DFT results

* C<sub>12</sub>H<sub>10</sub>Cu<sub>2</sub>N<sub>4</sub>O<sub>8</sub> (space group P2<sub>1</sub>/c, #14): r2SCAN+rVV10 mean Bader charge on copper atoms 1.22 e, mean Bader charge on carbon atoms 0.97 e, mean Bader charge on oxygen atoms -1.24 e, mean Bader charge on nitrogen atoms -1.31 e, mean Bader charge on hydrogen atoms 0.11 e
* ScZr<sub>3</sub>C<sub>2</sub> (space group P-3m1, #164): DFT-r2SCAN imaginary dielectric function ε<sub>2</sub> (interband only) at 3 eV 12, imaginary dielectric function ε<sub>2</sub> (interband only) at 5 eV 8.8
* NaCaHgBi (space group F-43m, #216): r2SCAN+rVV10 electron density-of-states effective mass 0.43 mₑ, effective DOS N<sub>c</sub> (T = 300 K) 7.2e+18 cm^-3, energy separation between the two lowest conduction bands 0.68 eV, hole effective mass 0.19 mₑ, hole DOS effective mass 0.58 mₑ, effective density of states at the valence band edge at 300 K 1.1e+19 cm^-3
* Ni5PtZn6 (space group Cmmm): DFT-r2SCAN DOS(E<sub>F</sub>) 0.26 per eV per atom